Calculated properties

Formula, System, Method, Average lattice thermal conductivity at room temperature from the Boltzmann transport equation (HSE06) [W/m-K], "min. principal κL (300 K, BTE, HSE06) [W/m-K]", max/min LTC anisotropy at room temperature (DFT-HSE06 + BTE), HSE06 mean relative line width of the phonon modes at room temperature from the Peierls-Boltzmann equation [%], HSE06 BTE fraction of phonon thermal conductivity arising from intermode tunneling at room temperature [%]
wurtz-kesterite ZnAg2SiS4, temperature: 300, Boltzmann equation in the hybrid HSE06, 0.809, 0.75, 1.15, 4.17, 15.04